Simulation summary

## Mg2MnCl6 [C2/m], freestanding sheet, layer number N = 1
r2SCAN+rVV10 results
mean nearest-neighbour (NN) spacing: 2.504 Å
out-of-plane distance between the outermost atoms: 2.776 Å
cell length a: 3.635 Å
length of lattice vector b: 18.89 Å